Calculated properties

compound  space group  method  lowest zone-center optical phonon frequency (negative if imaginary) [cm⁻¹]
Hf3VC2N2  P4mm  PBEsol  76.16